Calculated properties

| crystal | space group | system | method | remark | result |
|---|---|---|---|---|---|
| FLi₂ | P3̄m1 | - | DFT-PBEsol | - | electronic DOS in a window of about ±0.4 eV centered on the Fermi energy 0.135 states/eV per atom |
| Heusler LiAg2Sn | Fm-3m | Hf substituting for Sn, 1 in 8 | PBE+rVV10L | - | electronic DOS in a window of about ±0.4 eV centered on the Fermi energy 0.297 states/eV per atom |
| MoNbW₂ | P2/m | under +1% of biaxial strain in the (001) plane (on the ordered crystal's own axes) | r2SCAN+rVV10 | - | electronic DOS in a window of about ±0.4 eV centered on the Fermi energy 0.415 states/eV per atom |
| PdSe₆Ta₂ | - | Cl_Se center (site 3 of 3) in a sheet, 8.33% Cl | DFT-PBEsol | doubtful | electronic DOS in a window of about ±0.4 eV centered on the Fermi energy 0.211 states/eV per atom |
| ReS₃TeW | P2₁/m | Se_S center (site 3 of 3), 1 in 12 | rVV10 | - | electronic DOS in a window of about ±0.4 eV centered on the Fermi energy 0.406 states/eV per atom |
| cubic Laves phase CaRh₂ | - | neutral Oᵢ center, 24-atom cell | DFT-PBE | - | electronic DOS in a window of about ±0.4 eV centered on the Fermi energy 0.874 states/eV per atom |
| HfN₆Nb₅ | P6̄m2 | - | DFT-PBEsol | - | electronic DOS in a window of about ±0.4 eV centered on the Fermi energy 0.240 states/eV per atom; G_VRH 200.0 GPa; Young's modulus (Voigt–Reuss–Hill average) 499.6 GPa; elastic modulus C11 600.7 GPa; elastic modulus C12 215.4 GPa; elastic modulus C13 175.1 GPa |
| Ca₂Ni₆P₅ | I4/mmm | As_P center (site 1 of 3), 10% As | DFT-PBEsol | - | electronic DOS in a window of about ±0.4 eV centered on the Fermi energy 0.554 states/eV per atom |
| IrNi | P4/mmm | - | DFT-PBEsol | - | electronic DOS in a window of about ±0.4 eV centered on the Fermi energy 1.331 states/eV per atom; ħω_p (directional average) 7.265 eV; intraband plasma energy for polarisation parallel to the basal plane 7.505 eV; c-axis unscreened plasma energy 6.758 eV; product of resistivity and electron mean free path, averaged over directions 4.864 10⁻¹⁶ Ω m²; bulk resistivity × MFP, basal plane 4.681 10⁻¹⁶ Ω m² |
| L11 CuNi | R3̄m | - | DFT-PBEsol | - | electronic DOS in a window of about ±0.4 eV centered on the Fermi energy 1.145 states/eV per atom |
| MoRe₃S₄Te₄ | R3m | - | DFT-r2SCAN | doubtful | electronic DOS in a window of about ±0.4 eV centered on the Fermi energy 0.252 states/eV per atom |
| GeSiW | I4mm | substitutional vanadium impurity at the tungsten site, 20% V | LAK | - | electronic DOS in a window of about ±0.4 eV centered on the Fermi energy 0.225 states/eV per atom |
| Se₄SnZr | P2/m | P_Se center (next to 2 Sn and 1 Zr), 1 in 16 | PBE+D3(BJ) | - | electronic DOS in a window of about ±0.4 eV centered on the Fermi energy 0.286 states/eV per atom |
| Co₃NiSi₄ | R3 | neutral V_Ni center, 32-atom cell | DFT-PBE | - | electronic DOS in a window of about ±0.4 eV centered on the Fermi energy 0.349 states/eV per atom |
| C₂SiTa | P3m1 | P_C center (next to 3 Si and 1 Ta), 12.5% P | DFT-PBEsol | doubtful: the average over energy may be far from the value at the Fermi level itself, and can even change the other way | electronic DOS in a window of about ±0.4 eV centered on the Fermi energy 0.289 states/eV per atom |
| AsCa₃Hg₃P₂ | P6̄2m | - | revPBE | - | electronic DOS in a window of about ±0.4 eV centered on the Fermi energy 0.389 states/eV per atom |